Calculated properties

According to r²SCAN, CaPdSn (space group Pnma) (r2SCAN structure, axes b < a < c) has a ballistic conductance per unit area across the (111) plane of 0.388 ×10¹⁵ S/m².